Computed values

With HSE06, we obtain for vanadium (V, which isn't a vacancy) on Ge's site in diamond-cubic Ge (Fd-3m) a d_min(V–Ge), q = 0 of 2.49 Å, a distance of the V atom from the lattice site, charge 0 of 0.23 Å, a d_min(V–Ge), q = -1 of 2.45 Å and a distance of the V atom from the lattice site, charge -1 of 0.12 Å.
Calculations on a Ga atom (with a share of the trapped electrons; neighbours O at 1.88, 1.90 and 1.96 Å; nearest metal Ga at 2.43 Å; 3.1 Å from the defect) at interstitial H (charge -1; as a hydroxyl; nearest metals Ga at 2.4 Å, In at 2.6 Å, Ga at 2.9 Å, Ga at 3.0 Å and Ga at 3.1 Å) in amorphous ternary oxide containing indium and gallium in a mole ratio of 1 to 1 with r²SCAN (remark: such values missed their lab check; a learned potential made the glass; metals trap two of the electrons, and in HSE06 such forms are almost never as stable as charge +1; includes a lasting rearrangement of the glass) yield a ⁷¹Ga quadrupole coupling C_Q (eQV_zz/h) of -29.5 MHz and an asymmetry parameter of the nuclear quadrupole interaction of 0.26.